According to AM05, ordered Sr₀.₂₅Ca₀.₇₅Zn₂ in P3m1 has a DOS within ~0.4 eV of EF of 0.480 states/eV per atom.

According to OFR2, a neutral vacancy on the Tc sublattice (VTc) in B20 SiTc (32-atom cell) has a DOS within ~0.4 eV of EF of 0.692 states/eV per atom.

According to DFT (PBEsol), a neutral Sr interstitial in SrMgIrO6 in P312 (27-atom cell) has a DOS within ~0.4 eV of EF of 0.629 states/eV per atom.

At the r2SCAN+SOC level, AlRh₃ in P4/mbm shows a DOS within ~0.4 eV of EF of 0.809 states/eV per atom.

At the DFT (PBEsol) level, Fe substituting for Ge in β-MoGe2 in I4/mmm (1 in 18) shows a DOS within ~0.4 eV of EF of 0.375 states/eV per atom, a spin polarization near EF of -9.71 %, a net spin magnetic moment per cell of 4.103 Bohr magnetons and a largest on-site spin moment of 2.919 Bohr magnetons.

According to OFR2, AlCo₂Ga₃Hf₂Ir₄Ti₄ in Fmm2 has a DOS within ~0.4 eV of EF of 0.737 states/eV per atom.

At the DFT (PBEsol) level, a neutral vacancy on the Sb sublattice (VSb) in Bi₃SbY₄ in P2/c (32-atom cell) (remark: doubtful: the average over energy may be far from the value at the Fermi level itself, and can even change the other way) shows a DOS within ~0.4 eV of EF of 0.265 states/eV per atom.

At the DFT (PBEsol) level, substitutional Nb on the Hf site (NbHf) in Cr₃Hf₂Si in P6₃/mmc (1 in 12) shows a DOS within ~0.4 eV of EF of 0.849 states/eV per atom.

At the HSEsol level, substitutional In on the Ge site (InGe) in Co₂GeMg₂ in P4/mbm (25% In) (remark: doubtful: this method may have relaxed the cell to another structure than the given one) shows a DOS within ~0.4 eV of EF of 0.271 states/eV per atom, a spin polarization near EF of -10.55 %, a net spin magnetic moment per cell of 13.17 Bohr magnetons and a largest on-site spin moment of 1.794 Bohr magnetons.

According to r2SCAN+rVV10+SOC, Pt₅Zn₄Zr in P4/mmm has a DOS within ~0.4 eV of EF of 0.346 states/eV per atom.

At the HSE06 hybrid DFT level, Ga₅IrSc₃ in P31m shows a DOS within ~0.4 eV of EF of 0.259 states/eV per atom.

According to rVV10, HfSe₃ in P2₁/m (remark: doubtful: the average over energy may be far from the value at the Fermi level itself, and can even change the other way) has a DOS within ~0.4 eV of EF of 0.140 states/eV per atom.

According to OFR2, Al₂Ca₄Cu₃Zn₃ in Pm has a DOS within ~0.4 eV of EF of 0.457 states/eV per atom.

At the r2SCAN+rVV10 level, Ta3MoVSe10 in R3m shows a DOS within ~0.4 eV of EF of 0.316 states/eV per atom and a largest on-site spin moment of 1.170 Bohr magnetons.

According to r2SCAN+SOC, ordered HfAs₀.₅P₀.₅ in R3m has a DOS within ~0.4 eV of EF of 0.177 states/eV per atom.

At the DFT (PBEsol) level, a neutral Bi-on-Pd antisite (site 7 of 7) in Pd14CuBi in Amm2 (32-atom cell) shows a DOS within ~0.4 eV of EF of 1.177 states/eV per atom.

According to r2SCAN meta-GGA, a neutral vacancy on the Al sublattice (VAl) (next to 6 Al and 6 Zr) in AlC₃Ta₂Zr₂ in P3m1 (48-atom cell) has a DOS within ~0.4 eV of EF of 0.399 states/eV per atom.

According to r2SCAN meta-GGA, a neutral Al-on-Hf antisite defect (AlHf) in Al₃Hf₂Ti₂ in Cmmm (28-atom cell) has a DOS within ~0.4 eV of EF of 0.593 states/eV per atom.

According to r2SCAN meta-GGA, Fe₂Ni₃PdPt₂ in P4mm has a DOS within ~0.4 eV of EF of 0.668 states/eV per atom, a spin polarization near EF of -53.95 % and a largest on-site spin moment of 3.456 Bohr magnetons.

At the DFT (PBEsol) level, a neutral vacancy on the Hf sublattice (VHf) (site 2 of 2) in CaHf₃Pd₁₂ in P4/mmm (32-atom cell) shows a DOS within ~0.4 eV of EF of 0.601 states/eV per atom.

According to optB88-vdW, GaIr₃Sc₂ in P3̄m1 has a DOS within ~0.4 eV of EF of 0.230 states/eV per atom.

At the r2SCAN meta-GGA level, As₃Ca₂Pd₆ in P6̄2m shows a DOS within ~0.4 eV of EF of 0.318 states/eV per atom.

At the r2SCAN meta-GGA level, a neutral Au-on-Ca antisite defect (AuCa) in AlAuCa in P31m (27-atom cell) shows a DOS within ~0.4 eV of EF of 0.472 states/eV per atom.

According to vdW-DF2, Hf₅N₅Zr in C2/m has a DOS within ~0.4 eV of EF of 0.357 states/eV per atom.

According to DFT (PBEsol), AlGaRh₂Ta₂ in Amm2 (remark: doubtful: it relaxed to a cell whose proportions differ from the given one's by over 8%) has a DOS within ~0.4 eV of EF of 0.493 states/eV per atom.

At the MS-PBEl level, substitutional B on the C site (BC) (site 2 of 4) in C₇Hf₅Ti₂ in P1̄ (1 in 14) shows a DOS within ~0.4 eV of EF of 0.167 states/eV per atom.

At the vdW-DF2 level, substitutional Ag on the Ti site (AgTi) (site 3 of 3) in C₇Ta₄Ti₃ in R3m (16.7% Ag) shows a DOS within ~0.4 eV of EF of 0.307 states/eV per atom.

According to r2SCAN meta-GGA, AlCCrHf in P6̄m2 has a DOS within ~0.4 eV of EF of 0.355 states/eV per atom, a spin polarization near EF of 12.66 % and a largest on-site spin moment of 1.950 Bohr magnetons.

According to r2SCAN meta-GGA, AuIn₃Ti₄ in P4/mmm has a DOS within ~0.4 eV of EF of 0.861 states/eV per atom.

At the r2SCAN+D3(BJ)-ATM level, substitutional Ta on the W site (TaW) in Al₂WZn in I4̄m2 (1 in 9) shows a DOS within ~0.4 eV of EF of 0.201 states/eV per atom.

According to optB86b-vdW, a neutral Pt interstitial in Hf2PtAl2 in P4/mbm (40-atom cell) has a DOS within ~0.4 eV of EF of 0.357 states/eV per atom.

According to r2SCAN+SOC, substitutional Y on the Ba site (YBa) (10-fold site) in AlBa₃O₅ in I4/mcm (1 in 24) has a DOS within ~0.4 eV of EF of 0.772 states/eV per atom.